First-principles data

Crystal	Case	Functional	Remark	Result
N at the asymmetric 52.2° grain boundary (3 -4 0)/(2 -11 10) (Σ75) in bcc Mo	lowest arrangement found, 2.69 solute atoms per nm²	PBEsol + Landauer transport	the same calculation in r2SCAN missed its lab check on pure metals' clean boundaries	ΔRA relative to the clean boundary 0.096 fΩ m²; area-specific resistance 1.00 fΩ m²; mean reflection coefficient for electrons arriving from the (3 -4 0) grain 55.3 %; mean reflection coefficient for electrons arriving from the (2 -11 10) grain 54.6 %; Landauer conductance per unit area 0.5479 ×10¹⁵ S/m²
Si substituting for Ru at the Σ5 (310)[001] symmetric tilt grain boundary in CsCl-type RuAl	1.18 solute atoms per nm²	r2SCAN + Landauer transport	this method missed its lab check on pure metals' clean boundaries; may not be converged	ΔRA relative to the clean boundary -0.060 fΩ m²; area-specific resistance 2.34 fΩ m²; average electron reflection coefficient 75.4 %; Landauer conductance per unit area 0.3223 ×10¹⁵ S/m²
B solute at the Σ7(0001) twist GB in hcp Ru	interstitial solute, 0.75×10¹⁴ atoms/cm²	r2SCAN + Landauer transport	this method missed its lab check on pure metals' clean boundaries; the solute changed the boundary's structure; may not be converged	ΔRA relative to the clean boundary -0.019 fΩ m²; area-specific resistance 0.608 fΩ m²; average electron reflection coefficient 50.6 %; Landauer conductance per unit area 0.8320 ×10¹⁵ S/m²
Zn at the Σ5 [001] symmetric tilt grain boundary with (310) boundary plane in fcc Cu	replacing Cu, 1.24 solute atoms per nm²	PBEsol + Landauer transport	the same calculation in r2SCAN missed its lab check on pure metals' clean boundaries; may not be converged	ΔRA relative to the clean boundary -0.016 fΩ m²; area-specific resistance 0.135 fΩ m²; average electron reflection coefficient 13.4 %; Landauer conductance per unit area 0.9938 ×10¹⁵ S/m²
P_Ni at the Σ5(210)[001] STGB in NiAl (CsCl structure)	5.45 solute atoms/nm²	LAK + Landauer transport	the same calculation in r2SCAN missed its lab check on pure metals' clean boundaries; the solute changed the boundary's structure; may not be converged	ΔRA relative to the clean boundary 0.919 fΩ m²; area-specific resistance 1.77 fΩ m²; average electron reflection coefficient 64.2 %; Landauer conductance per unit area 0.3628 ×10¹⁵ S/m²
Mg at the Σ5 [001] symmetric tilt grain boundary with (210) boundary plane in fcc Rh	replacing Rh, 3.1 solute atoms per nm²	LAK + Landauer transport	the same calculation in r2SCAN missed its lab check on pure metals' clean boundaries; may not be converged	ΔRA relative to the clean boundary 0.158 fΩ m²; area-specific resistance 0.460 fΩ m²; average electron reflection coefficient 52.2 %; Landauer conductance per unit area 1.134 ×10¹⁵ S/m²